Calculations on MgF2 (magnesium fluoride) (I41/amd) with r2SCAN+rVV10 yield a formation energy from the elements of -3.8 eV atom⁻¹. Experimentally, MgF2 (P42/mnm) has a formation enthalpy of -1120 kJ/mol (298 K).
Calculations on SrAg2GeS4 (I-42m) with r2SCAN yield a formation energy from the elements of -0.9 eV atom⁻¹.